Simulation summary

| Compound | Space group | System | Method | Remark | Result |
|---|---|---|---|---|---|
| NbS (niobium monosulfide) | P3m1 | aluminum atom occupying a niobium lattice site (Al(Nb)), 1 of 18 replaced | DFT-PBEsol | - | energy of substitution 1.66 eV |
| CaZnGa3(100) | I4mm | thickness t = 4.1 Å | DFT-PBEsol | - | calculated VBM–CBM gap 0.00 eV |
| Sc3PdSn2 | P4/mmm | - | DFT-PBEsol | - | density of states N(E) averaged over approximately E_F ± 0.4 eV 0.825 states/eV per atom; modulus of rigidity (Hill average) 28.81 GPa; Hill-averaged Young's modulus 77.75 GPa; stiffness matrix element C11 122.6 GPa; stiffness matrix element C12 56.00 GPa; stiffness matrix element C13 74.08 GPa |
| VNi2Ga | Fm-3m | (110) surface, 6.1 Å film | hybrid DFT (HSE06) | - | density of states N(E) averaged over approximately E_F ± 0.2 eV 0.619 states/eV per atom |
| HfNbPt2Ge2 | Pmn2_1 | - | hybrid DFT (HSE06) | doubtful: it includes the strain energy of another functional's geometry | enthalpy of mixing ΔH_mix from the Pnma end members HfPtGe and NbPtGe 4.986 meV/atom |
| Ti2Co3Al | Cmmm | - | PET-OMat-S (machine-learned potential) | without LO-TO splitting | highest optical phonon frequency at Γ 334 cm⁻¹ |
| tetragonal silver tetraiodomercurate | - | neutral silver monovacancy (V(Ag)) (site 1 of 2), supercell size: 35 atoms | DFT (r2SCAN) | - | average outward displacement of the defect's nearest neighbors -0.127 angstrom; largest displacement of a host atom 0.143 angstrom |
| MgLaNO | Pmc2_1 | - | DFT (r2SCAN) | - | a 3.979 angstrom; unit-cell parameter b 6.030 angstrom; c lattice constant 5.466 angstrom |